Simulation summary

At the r²SCAN+rVV10 and r²SCAN level, monoclinic Ag2SiTe3 in Cc, No. 9 (remark: signs depend on the cell's orientation) shows a piezo constant e11 of 0.24 C m⁻², a piezo constant e12 of 0.03 C m⁻², a piezo constant e13 of -0.14 C m⁻², a piezo constant e15 of -0.06 C m⁻², a piezo constant e24 of 0.10 C m⁻² and a piezo constant e26 of -0.11 C m⁻².

According to r²SCAN+U and PBEsol+U, Ba3TiMo2O9 in C2 (remark: signs depend on the cell's orientation) has a piezo constant e34 of -0.55 C m⁻² and a piezo constant e36 of 0.42 C m⁻².

At the r²SCAN+rVV10 and r²SCAN level, orthorhombic SrTeS3 in Pna2_1, No. 33 (remark: signs depend on the cell's orientation) shows a piezo constant e15 of -0.20 C m⁻², a piezo constant e24 of -0.32 C m⁻², a piezo constant e31 of 0.09 C m⁻², a piezo constant e32 of -0.15 C m⁻² and a piezo constant e33 of -0.53 C m⁻².

At the r²SCAN level, monoclinic CdZn2O3 in Cc, No. 9 (remark: signs depend on the cell's orientation) shows a piezo constant e31 of -0.50 C m⁻², a piezo constant e32 of -0.55 C m⁻², a piezo constant e33 of 1.11 C m⁻² and a piezo constant e35 of 0.04 C m⁻².

At the r²SCAN+U and HSE06 level, tetragonal FeInTeO6 in P4_2nm, No. 102 (remark: signs depend on the cell's orientation) shows a piezo constant e15 of -0.16 C m⁻², a piezo constant e31 of -0.02 C m⁻² and a piezo constant e33 of 0.04 C m⁻².

According to r²SCAN+rVV10 and r²SCAN, Zn2Sn2Sb3P in C2 (remark: signs depend on the cell's orientation) has a piezo constant e14 of -0.05 C m⁻², a piezo constant e16 of 0.09 C m⁻², a piezo constant e21 of 0.13 C m⁻², a piezo constant e22 of 0.06 C m⁻², a piezo constant e23 of 0.01 C m⁻² and a piezo constant e25 of -0.08 C m⁻².

According to r²SCAN+rVV10 and r²SCAN, BaCaMgAsP in Cmc21 (remark: signs depend on the cell's orientation) has a piezo constant e15 of 0.06 C m⁻², a piezo constant e24 of 0.24 C m⁻², a piezo constant e31 of -0.13 C m⁻², a piezo constant e32 of 0.65 C m⁻² and a piezo constant e33 of -0.74 C m⁻².

At the r²SCAN level, monoclinic Sr2P6O17 in P2_1, No. 4 (remark: signs depend on the cell's orientation) shows a piezo constant e14 of -0.08 C m⁻², a piezo constant e16 of 0.00 C m⁻², a piezo constant e21 of 0.29 C m⁻², a piezo constant e22 of 0.68 C m⁻², a piezo constant e23 of 0.09 C m⁻² and a piezo constant e25 of -0.11 C m⁻².

At the r²SCAN level, monoclinic BaB2S4 in Cc, No. 9 (remark: signs depend on the cell's orientation) shows a piezo constant e11 of 0.00 C m⁻², a piezo constant e12 of -0.24 C m⁻², a piezo constant e13 of 0.01 C m⁻², a piezo constant e15 of 0.15 C m⁻², a piezo constant e24 of -0.04 C m⁻² and a piezo constant e26 of -0.29 C m⁻².

According to r²SCAN, afwillite (Ca3Si2O6(OH)2·2H2O) (remark: signs depend on the cell's orientation) has a piezo constant e31 of -0.43 C m⁻², a piezo constant e32 of -0.45 C m⁻², a piezo constant e33 of -0.39 C m⁻² and a piezo constant e35 of -0.04 C m⁻².

At the r²SCAN level, BaTa2F12 in P1 (remark: signs depend on the cell's orientation) shows a piezo constant e31 of 0.00 C m⁻², a piezo constant e32 of 0.05 C m⁻², a piezo constant e33 of -0.34 C m⁻², a piezo constant e34 of -0.19 C m⁻², a piezo constant e35 of -0.08 C m⁻² and a piezo constant e36 of -0.04 C m⁻².

According to r²SCAN, orthorhombic Zn7P10 in Fdd2, No. 43 (remark: signs depend on the cell's orientation) has a piezo constant e15 of -0.09 C m⁻², a piezo constant e24 of -0.17 C m⁻², a piezo constant e31 of 0.10 C m⁻², a piezo constant e32 of -0.16 C m⁻² and a piezo constant e33 of -0.51 C m⁻².

At the r²SCAN+U and HSE06 level, orthorhombic MnFe(PO4)2 in Pmc2_1, No. 26 (remark: signs depend on the cell's orientation) shows a piezo constant e15 of -0.25 C m⁻², a piezo constant e24 of 0.29 C m⁻², a piezo constant e31 of 0.06 C m⁻², a piezo constant e32 of 0.24 C m⁻² and a piezo constant e33 of 0.12 C m⁻².

According to r²SCAN+rVV10 and r²SCAN, monoclinic ordered Bi2Te1.5Se1.5 in Cm, No. 8 (remark: signs depend on the cell's orientation) has a piezo constant e31 of 0.03 C m⁻², a piezo constant e32 of -0.13 C m⁻², a piezo constant e33 of 0.11 C m⁻² and a piezo constant e35 of 0.07 C m⁻².

According to r²SCAN+U and HSE06, monoclinic MnScF7 in P2_1, No. 4 (remark: signs depend on the cell's orientation) has a piezo constant e34 of -0.05 C m⁻² and a piezo constant e36 of -0.17 C m⁻².

At the r²SCAN+rVV10 and r²SCAN level, orthorhombic CdZn4Te4Se in Imm2, No. 44 (remark: signs depend on the cell's orientation) shows a piezo constant e15 of 0.00 C m⁻², a piezo constant e24 of 0.01 C m⁻², a piezo constant e31 of 0.00 C m⁻², a piezo constant e32 of 0.00 C m⁻² and a piezo constant e33 of 0.01 C m⁻².

According to r²SCAN, monoclinic ZnMo2O7 in P2_1, No. 4 (remark: signs depend on the cell's orientation) has a piezo constant e34 of -0.35 C m⁻² and a piezo constant e36 of -0.04 C m⁻².

At the r²SCAN+rVV10 and r²SCAN level, hexagonal ordered Ga0.75Al0.25Se in P6_3mc, No. 186 (remark: signs depend on the cell's orientation) shows a piezo constant e15 of 0.00 C m⁻², a piezo constant e31 of 0.03 C m⁻² and a piezo constant e33 of -0.07 C m⁻².

At the r²SCAN level, Li3NbO4 in Pmn21 (remark: signs depend on the cell's orientation) shows a piezo constant e15 of -0.15 C m⁻², a piezo constant e24 of -0.17 C m⁻², a piezo constant e31 of -0.29 C m⁻², a piezo constant e32 of -0.24 C m⁻² and a piezo constant e33 of 1.30 C m⁻².

At the r²SCAN level, luzonite-type In0.25Ga0.75P in P-43m, No. 215 (remark: signs depend on the cell's orientation) shows a piezo constant e14 of -0.11 C m⁻².

According to r²SCAN+U and HSE06, NiTi3Sn2(PO4)6 in R3 (remark: signs depend on the cell's orientation) has a piezo constant e11 of 0.00 C m⁻², a piezo constant e14 of 0.00 C m⁻², a piezo constant e15 of -0.24 C m⁻², a piezo constant e22 of 0.03 C m⁻², a piezo constant e31 of -0.41 C m⁻² and a piezo constant e33 of -0.71 C m⁻².

At the r²SCAN+rVV10 and r²SCAN level, orthorhombic NH4NaSO4·2H2O in P2_12_12_1, No. 19 (remark: signs depend on the cell's orientation) shows a piezo constant e14 of -0.01 C m⁻², a piezo constant e25 of 0.03 C m⁻² and a piezo constant e36 of -0.01 C m⁻².

According to r²SCAN+rVV10 and r²SCAN, tetragonal BaTe3 in P-42_1m, No. 113 (remark: signs depend on the cell's orientation) has a piezo constant e14 of -0.02 C m⁻² and a piezo constant e36 of 0.09 C m⁻².

At the r²SCAN+rVV10 and r²SCAN level, tetragonal Al2SiTe in I-42d, No. 122 (remark: signs depend on the cell's orientation) shows a piezo constant e14 of 0.16 C m⁻² and a piezo constant e36 of 0.17 C m⁻².

According to r²SCAN and HSE06, monoclinic Cu(IO3)2 in P2_1, No. 4 (remark: signs depend on the cell's orientation) has a piezo constant e34 of 0.80 C m⁻² and a piezo constant e36 of -0.05 C m⁻².

At the r²SCAN level, cubic ordered Cd0.125Zn0.875Se in F-43m, No. 216 (remark: signs depend on the cell's orientation) shows a piezo constant e14 of -0.03 C m⁻².

At the r²SCAN level, monoclinic CaY4S7 in Cm, No. 8 (remark: signs depend on the cell's orientation) shows a piezo constant e31 of -0.42 C m⁻², a piezo constant e32 of 0.02 C m⁻², a piezo constant e33 of -0.19 C m⁻² and a piezo constant e35 of -1.14 C m⁻².

According to r²SCAN, BaSrMgTeO6 in F-43m (remark: signs depend on the cell's orientation) has a piezo constant e14 of -0.30 C m⁻².

At the r²SCAN level, monoclinic BaTa2N4 in Cc, No. 9 (remark: signs depend on the cell's orientation) shows a piezo constant e11 of 0.44 C m⁻², a piezo constant e12 of -0.67 C m⁻², a piezo constant e13 of -0.18 C m⁻², a piezo constant e15 of -0.14 C m⁻², a piezo constant e24 of -0.30 C m⁻² and a piezo constant e26 of -0.69 C m⁻².

According to r²SCAN+U and HSE06, melilite-type K2CoV2O7 (remark: signs depend on the cell's orientation) has a piezo constant e14 of 0.07 C m⁻² and a piezo constant e36 of -0.08 C m⁻².

At the r²SCAN+U and HSE06 level, monoclinic LaNiTeO6 in C2, No. 5 (remark: signs depend on the cell's orientation) shows a piezo constant e14 of -0.19 C m⁻², a piezo constant e16 of -0.62 C m⁻², a piezo constant e21 of -0.32 C m⁻², a piezo constant e22 of 0.61 C m⁻², a piezo constant e23 of 0.34 C m⁻² and a piezo constant e25 of 0.33 C m⁻².

According to r²SCAN, Cu2ZnHfS4 in I-42m (remark: signs depend on the cell's orientation) has a piezo constant e14 of 0.07 C m⁻² and a piezo constant e36 of 0.12 C m⁻².